Computed values

a-InGaZnO4 model prepared by cooling at 270 K/ps, Zn atom (bonded to 5 O; 3.03 Å from the defect) at interstitial H (charge +1; as a hydroxyl; nearest metals Ga at 2.3 Å, Ga at 2.7 Å, Zn at 2.7 Å, In at 2.8 Å and Zn at 3.0 Å) by LAK on r2SCAN geometries (remark: such values missed their lab check; a learned potential made the glass) => zinc-67 quadrupolar coupling C_Q 22.0 MHz